Compound  Symmetry  Theory  Remark  CBM effective mass [m_0]
Sr2HgI4  R-3m  r2SCAN  -  0.83
AlYO2S  No. 99  LDA  -  0.47
Ca2NaKI2Br4  No. 38  r2SCAN+D4  doubtful  0.40
Sr2SI2  No. 164  r2SCAN+D4  -  0.60
Al4In2P3Sb3  No. 156  r2SCAN  -  0.12
cesium sodium niobium selenide Cs2NaNbSe4  No. 121  HISS  -  0.76
cadmium mercury zinc selenide CdHgZn5Se7  No. 160  PBEsol  doubtful: the gap is so narrow that the bands may be inverted  0.05
BaZnOTe  P63mc  PBEsol  -  0.18